SrVHTeO6 (P21/c), at 300 K | r²SCAN | heat capacity weighted anharmonic linewidth percent of frequency 3.5